Task: estimate the rev-vdW-DF2 result for the O2 adsorbate on the Al/Sc-terminated Al3Sc(111) facet (remark: some starts fell apart, so it may be short-lived).
Answer: closest O(ads)–Sc(surf) contact 1.97 Å, closest O(ads)–Al(surf) contact 1.92 Å and adsorbate O–O bond length 1.56 Å

Task: estimate the LAK on r2SCAN geometries result for a Ga atom (neighbours O at 1.83, 1.83, 1.84 and 1.85 Å; nearest metal In at 3.04 Å; 4.77 Å from the defect) at an O vacancy (charge +1; the missing O was bonded to 1 Ga and 2 Zn; nearest metals Ga at 1.6 Å, Zn at 1.9 Å, Ga at 3.0 Å, Zn at 3.2 Å and Ga at 3.7 Å) in amorphous InGaZnO4 of low density (5.53 g/cm³) (remark: not checked against measurements; a learned potential made the glass; the isotropic part lacks core polarization; this form is never the stable one in HSE06).
Answer: isotropic component of the ⁶⁹Ga hyperfine coupling tensor 22.2 MHz, ⁶⁹Ga hyperfine tensor eigenvalue closest to zero 20.5 MHz, ⁶⁹Ga HFC tensor principal value of intermediate magnitude 20.6 MHz and ⁶⁹Ga hyperfine principal value (largest in magnitude) 25.5 MHz

Task: estimate the r2SCAN+rVV10//rev-vdW-DF2 result for the (111) surface of Ni2Si (space group Pnma) (outer planes as cut: Ni/Ni/Ni/Ni at depths of 0.0/0.1/0.3/0.4 Å, axes: 5.0 × 3.7 × 7.0 Å) (remark: not checked against measurements).
Answer: WF 4.67 eV
When Ni2Si (Pnma) is measured, the work function is 4.94 eV.

Q: What does optB88-vdW//r2SCAN+rVV10 give for H2O adsorbed on a full inhibitor layer of (dimethylamino)trimethylsilane (bound by SiMe3(NMe2) + H* → SiC3H9* + C2H7N; 2.5 per nm²) on amorphous HfO2 with 6.7 OH per nm² (1.19 nm² cell) (remark: r2SCAN+rVV10 missed its lab check on layers' densities and losses; one patch of a glass that a learned potential made)?
A: The adsorption energy for molecular (undissociated) adsorption, negative if favourable is -0.95 eV.

Q: What does collision-limit rate theory on PW6B95-D3(BJ)//ωB97X-D3(BJ) give for the gas-phase ligand exchange ScCl3 + Zn(C2H5)2 → Sc(C2H5)Cl2 + Zn(C2H5)Cl (remark: not checked against measurements; no saddle was found, and the real rate may be far lower)?
A: The base-10 logarithm of an upper limit to the limiting high-pressure rate constant k∞ in cm³ molecule⁻¹ s⁻¹ at 100 °C is -13.6, the base-10 logarithm of an upper limit to the limiting high-pressure rate constant k∞ in cm³ molecule⁻¹ s⁻¹ at 200 °C is -12.6, the base-10 logarithm of an upper limit to the limiting high-pressure rate constant k∞ in cm³ molecule⁻¹ s⁻¹ at 300 °C is -11.9 and the base-10 logarithm of an upper limit to the limiting high-pressure rate constant k∞ in cm³ molecule⁻¹ s⁻¹ at 400 °C is -11.5.

Q: What does ωB97M-V//ωB97X-D3(BJ) give for the reaction TaO2Cl(g) + e⁻ → TaO2⁺(g) + Cl(g) + 2e⁻ (remark: not checked against measurements)?
A: The 0 K thermochemical threshold energy is 13.25 eV.

Q: What does r²SCAN give for H trapped at a vacancy of C in cubic NbC (space group Fm-3m) (remark: not checked against measurements)?
A: The log₁₀ cv for 50% H trapping at 100 °C (cv in vacancies per host atom) is -28.3, the log₁₀ cv for 50% H trapping at 400 °C (cv in vacancies per host atom) is -15.6 and the log₁₀ cv for 50% H trapping at 800 °C (cv in vacancies per host atom) is -9.9.

Task: estimate the HISS result for Mo_Si in 4H-SiC (Si(k) site, total magnetization 2 μ_B (q = 0) and 3 μ_B (q = -1)) (remark: the spin is unsure; such barriers missed their lab check, and real ones can be far lower).
Answer: classical electron capture barrier at charge 0 from the configuration coordinate diagram 0.00 eV and activation barrier for capture of an electron at charge 0, Marcus model 0.00 eV

Task: estimate the rev-vdW-DF2 result for the transition state for diffusion of N into the Rh(110) surface (1.6 N atoms/nm², between its most stable site on the surface and that up to 2.15 Å deep).
Answer: height of N relative to the top atomic plane of the clean surface -0.37 Å, shortest N–Rh distance 1.82 Å and partial charge on N from Bader analysis -0.70 e

Q: What does rev-vdW-DF2 give for SiH4* → SiH3* + H* on Ni/Si-terminated NiSi(111) (remark: this method missed its lab check; the saddle is mainly another motion than the bond's breaking)?
A: The transition-state energy relative to the adsorbed reactant is 0.20 eV and the ETS relative to the gas-phase reactant is -0.07 eV.

Q: What does transition-state theory on rev-vdW-DF2//r2SCAN+rVV10 (no better than guessing on published processes) give for the initial uptake of bis(ethylcyclopentadienyl)ruthenium after the inhibitor trimethoxy(propyl)silane (100 Pa; a layer with a one-molecule gap in each cell wherever it stays) on bare Ru(0001) against ZrO2(-111) (monoclinic, hydroxylated, 4.5 bridging OH per nm²) (precursor pressure at the surface 10 Pa) (remark: this method missed its lab check on sticking probabilities; first steps on ideal surfaces, not a film's selectivity; this approach missed its lab check on selectivity; uptake on ZrO2 may be too low)?
A: The log10 of the relative uptake rate on Ru(0001) versus ZrO2 at 150 °C is 30.3, the log10 of the relative uptake rate on Ru(0001) versus ZrO2 at 250 °C is 25.7 and the log10 of the relative uptake rate on Ru(0001) versus ZrO2 at 350 °C is 22.5.

Q: What does transition-state theory on optB88-vdW//r2SCAN+rVV10 give for dichlorobis(cyclopentadienyl)hafnium adsorbed on a full inhibitor layer of bis(dimethylamino)dimethylsilane (bound by SiMe2(NMe2)2 + H* → SiC4H12N* + C2H7N; 2.1 per nm²), less one molecule per cell, on amorphous SiO2 film surface with an areal OH density of 4.1/nm² (1.45 nm² of surface per supercell) (remark: not checked against measurements; one patch of a glass that a learned potential made; the reference layer relaxed to a lower form; the slab has a lower form; with estimated vibrations)?
A: The Arrhenius E_des for intact molecular desorption at 250 °C is 1.01 eV, the decadic logarithm of the molecular desorption rate constant in s⁻¹ at 150 °C is 5.6, the decadic logarithm of the molecular desorption rate constant in s⁻¹ at 250 °C is 8.0 and the decadic logarithm of the molecular desorption rate constant in s⁻¹ at 350 °C is 9.5.

Task: estimate the r2SCAN+rVV10//rev-vdW-DF2 result for adsorbed CH3O on the Al/Rh-terminated (110) surface of RhAl (slab area 1.01 × 10⁻¹⁴ cm² per cell) (remark: not checked against measurements).
Answer: adsorbate formation energy, averaged over all adsorbates at 1.0/nm², with respect to CH4(g), H2O(g) and H2(g) 0.30 eV, adsorbate formation energy, averaged over all adsorbates at 2.0/nm², with respect to CH4(g), H2O(g) and H2(g) 0.27 eV, adsorbate formation energy, averaged over all adsorbates at 4.0/nm², with respect to CH4(g), H2O(g) and H2(g) 0.26 eV, adsorbate formation energy, averaged over all adsorbates at 5.9/nm², with respect to CH4(g), H2O(g) and H2(g) 0.34 eV and adsorbate formation energy, averaged over all adsorbates at 6.9/nm², with respect to CH4(g), H2O(g) and H2(g) 0.39 eV

Task: estimate the RPBE + harmonic transition-state theory on rescaled rev-vdW-DF2 geometries and vibrations result for O diffusion into the Si-terminated C54-TiSi2(111) surface (axes a < b < c, the most weakly bound atom of an adsorbed layer of 10.3 O atoms/nm² (7 per cell), with the others left on the surface, from its most stable site on the surface to that up to 2.15 Å deep) (remark: not checked against measurements; the clean surface is partly reconstructed; metastable, as a structure with one of the layer's atoms under the surface lies lower).
Answer: decimal logarithm of the rate constant k in reciprocal seconds at 200 °C -19.0, decimal logarithm of the rate constant k in reciprocal seconds at 300 °C -13.5 and decimal logarithm of the rate constant k in reciprocal seconds at 400 °C -9.6

Q: What does LC-ωPBE-D3(BJ)/SMD//B3LYP-D4 give for the aqueous cleavage of the Si-O bond of SiF3-OSiH3 (a cluster model of SiO2) by water (helped by H2SO4) (3 further explicit waters, etchant at 1 mol/L, its parts already together, associative path) (remark: this method missed its lab check)?
A: The Gibbs free energy of the product complex relative to the separated reactants at 25 °C is 36.0 kJ mol⁻¹.

Q: What does DD-PBE0 give for interstitial F in amorphous In-Ga-Zn oxide (In:Ga:Zn = 1:3:2) (at a site where it rests at charge -1 as a fluoride ion, with F bonded to Zn at 2.03 Å, Ga at 2.03 Å, Fermi level at the conduction band minimum, against ½F2) (remark: a learned potential made the glass; not checked against measurements; one site in one model)?
A: The formation energy in charge state -1 is -3.95 eV.